First-principles data

the In<sub>0.3125</sub>Ga<sub>0.6875</sub>As/In<sub>0.375</sub>Al<sub>0.5625</sub>Ga<sub>0.0625</sub>As interface (substrate: InP(001)) was studied in HSE06 + spin-orbit coupling, where its electron barrier from the first layer into the second equals 0.559 eV, its hole barrier from the first layer into the second equals 0.332 eV, its theoretical first layer's gap equals 0.589 eV and its theoretical second layer's gap equals 1.48 eV.
Within DFT-r2SCAN, a PtZr gate on HfO<sub>2</sub> (remark: a learned potential made the glass) is found to have a work function of the parted electrode of 3.50 eV and a unrelaxed work of separation of 3.10 J/m².
P-421m BaTe3(101) on R-3c Al2O3(0001) was studied in r2SCAN+rVV10 with HSE06 band edges, where its valence offset (film less substrate) equals 2.16 eV and its conduction offset (film less substrate) equals -4.65 eV.
Within dielectric-dependent PBE0, the 4H-SiC/Mg<sub>0.8</sub>Tb<sub>0.2</sub>O<sub>1.1</sub> interface (remark: a learned potential made the glass; 4f levels left out) is found to have a theoretical insulator gap of 5.55 eV.
fcc Al(100) on orthorhombic Ag<sub>2</sub>O<sub>3</sub>(010) was studied in r2SCAN+rVV10 (remark: this method failed a lab check: work of separation), where its work of separation equals 11.0 J/m².
the Si<sub>0.3125</sub>Ge<sub>0.6875</sub>/Si<sub>0.40625</sub>Ge<sub>0.59375</sub> interface (substrate: Ge(001)) was studied in HSE06 + spin-orbit coupling, where its electron barrier from the first layer into the second equals -0.0921 eV, its hole barrier from the first layer into the second equals 0.0492 eV, its theoretical first layer's gap equals 0.753 eV and its theoretical second layer's gap equals 0.710 eV.
Within r2SCAN+rVV10, tetragonal MnAl(101) on tetragonal ZnCN<sub>2</sub>(100) (remark: this method failed a lab check: work of separation) is found to have a work of separation of 0.820 J/m².
Within r2SCAN+rVV10 with HSE06 band edges, tetragonal TiAl<sub>3</sub>(112)/SiO<sub>2</sub>(100) (I-42d), fit 2 (remark: this method failed a lab check: a barrier's change between two metals on one substrate) is found to have an electron barrier of 2.77 eV and a hole barrier of 5.06 eV.
Within r2SCAN+rVV10, hexagonal Zr<sub>3</sub>Al<sub>3</sub>C<sub>5</sub>(0001) on hexagonal Mg(0001) is found to have a work of separation of 1.84 J/m², a shortest distance across of 2.81 Å and a contact potential of -0.609 eV.
Within r2SCAN+rVV10, rhombohedral RbDyS<sub>2</sub>(10-14) on tetragonal PbTiO<sub>3</sub>(210) is found to have a shortest distance across of 2.24 Å and an interface dipole of -0.603 eV.
Within r2SCAN+rVV10, cubic ZnGa<sub>2</sub>O<sub>4</sub>(100) on rock-salt MgO(100) is found to have a work of separation of 1.19 J/m², a shortest distance across of 1.92 Å and an interface dipole of 1.50 eV.
Within r2SCAN+rVV10, Fm-3m KCl(100) on I41/a HfGeO4(001) is found to have a work of separation of 0.281 J/m², a shortest distance across of 2.75 Å and an interface dipole of -1.01 eV.